Computed values

When PbSn3Ge4 (Amm2) is calculated with GGA-PBE, the enthalpy of formation is 0.08 eV per atom.
We ran r²SCAN on Pb2STe (C2/m) (remark: doubtful: it includes the strain energy of another functional's geometry) and found that its enthalpy of formation is -0.56 eV per atom.
We ran PBE+D3(BJ) on ordered In0.5Ga0.5Se (P3m1) and found that its enthalpy of formation is -0.51 eV per atom.
When Hf1 O1 Se1 (F-43m) is calculated with MACE-MPA-0 (machine-learned potential), the enthalpy of formation is -1.62 eV per atom.
We ran GGA-PBEsol on Ag1 Ru2 Ti1 (P4/mmm) and found that its enthalpy of formation is 0.04 eV per atom.
When Si4 Ti1 V1 (F222) is calculated with GGA-PBE (remark: doubtful: it includes the strain energy of another functional's geometry), the enthalpy of formation is -0.48 eV per atom.
When Cu1 Fe1 Ni6 (Cmmm) is calculated with GGA-PBEsol, the enthalpy of formation is -0.03 eV per atom.
We ran LDA on Ge3 O8 Sn3 Zn2 (P4mm) (remark: doubtful: it includes the strain energy of another functional's geometry) and found that its enthalpy of formation is -1.32 eV per atom.